Computed values

When the point defect N_{B} in YRh₃B₂ [P6/mmm] (substitution level 1/12) is calculated with vdW-DF (remark: doubtful: it includes the strain energy of another functional's geometry), the substitution energy is 1.88 eV.
We ran PBEsol on the point defect Pt_{Au} (site 1 of 3) in La₂Au₄Al₃Si [P4̄m2] (substitution level 1/16) and found that its substitution energy is -0.62 eV.
We ran r2SCAN on Sr substituting for Ca (20-fold site) in Ca3Pd2Au7 [C2/m] (1 in 9) and found that its substitution energy is -0.25 eV.
We ran r2SCAN on the point defect Nb_{Hf} in NaLaHf₂O₆ [Imm2] (substitution level 1/8) (remark: doubtful) and found that its substitution energy is 3.18 eV.
We ran BEEF-vdW on the point defect B_{Se} (site 1 of 2) in GaSe [P6̄m2] (substitution level 1/16) and found that its substitution energy is 3.98 eV.
We ran r2SCAN+SOC on the point defect Bi_{Ge} in Zr₃Ti₃Ge₂Si [P31m] (substitution level 1/12) (remark: doubtful: it includes the strain energy of another functional's geometry) and found that its substitution energy is 1.30 eV.
When Hg substituting for Cd (next to 4 Te) in PbCd2STe2 [P3m1] (1 in 8) is calculated with optPBE-vdW, the substitution energy is 0.77 eV.
We ran PBEsol on the point defect Si_{C} (next to 2 Ta and 4 Ti) in Ti₅Ta₃C₄ [Cm] (substitution level 1/8) and found that its substitution energy is 3.31 eV.
When the point defect O_{B} (9-fold site) in Ta₃B₄ [Immm] (substitution level 1/20) is calculated with PBEsol, the substitution energy is -0.16 eV.
We ran r2SCAN on the point defect Cd_{Mg} in MgLa₂CBi [P4/mmm] (substitution level 1/6) and found that its substitution energy is 0.36 eV.
We ran HSE06 on As substituting for S in CdHg3STe3 [Amm2] (1 in 4) and found that its substitution energy is 1.23 eV.
When the point defect P_{O} (site 4 of 4) in haradaite (SrVSi₂O₇) (substitution level 1/28) is calculated with PBEsol, the substitution energy is 5.98 eV.